rVV10 run on stishovite (silica) in P42/mnm, tetragonal, (110) surface plane, 5.9 Å thick film (remark: doubtful: it includes the strain energy of another functional's geometry) finished: surface energy γ = 1.1 J/m² [experiment: SiO2 (amorphous): mean surface energy = 0.259 J/m² (296 K, surface enthalpy, dried precipitated silica gel, heat of solution calorimetry)]
CHGNet 0.3.0 (machine-learned potential) run on L10 PdAu in P4/mmm, (110) surface, 10.0 Å film finished: surface energy γ = 0.8 J/m²
PET-MAD-S 1.6 (machine-learned potential) run on fcc indium, (001) surface plane, 12.0 Å thick film finished: surface energy γ = 0.4 J/m² [experiment: In (I4/mmm): mean surface energy = 0.63 J/m² (generally measured just below melting point)]
vdW-DF-C09 run on Fe2Co2Ni in C2/m, (001) surface, 10.9 Å film (remark: doubtful: it includes the strain energy of another functional's geometry) finished: surface energy γ = 3.4 J/m²
vdW-DF-cx run on halite (sodium chloride), (001) surface plane, 5.6 Å thick film finished: surface energy γ = 0.3 J/m² [experiment: surface energy = 0.3 J/m² ((001) face, extrapolated to 0 K, cleavage or contact angle)]
r2SCAN+D3(BJ) run on ilmenite-type zinc metagermanate in R-3, rhombohedral, (11-20) surface plane, 5.0 Å thick film finished: surface energy γ = 1.5 J/m²
PET-MAD-S 1.6 (machine-learned potential) run on Ta2V3CN4 in I4/mmm, (110) surface, 4.2 Å film finished: surface energy γ = 1.0 J/m²
PET-OMAD-S (machine-learned potential) run on RuSeTe in Pmn21, orthorhombic, (100) surface plane, 9.8 Å thick film finished: surface energy γ = 1.2 J/m²
SevenNet-l3i5 (machine-learned potential) run on PtPdSi2 in P21/m, (010) surface, 5.3 Å film finished: surface energy γ = 1.3 J/m²
PBE run on orthorhombic CuS in Cmcm, (001) surface, 21.9 Å film finished: surface energy γ = 0.6 J/m²
PET-OMAD-S+D3(BJ) (machine-learned potential) run on zincblende gallium arsenide, (110) surface plane, 16.1 Å thick film finished: surface energy γ = 0.9 J/m² [experiment: surface energy = 0.76 J/m² ((110) face, fracture surface energy)]
revPBE+D3 run on cesium hexafluoroantimonate (CsSbF6) in R-3, rhombohedral, (11-20) surface plane, 12.2 Å thick film finished: surface energy γ = 0.3 J/m²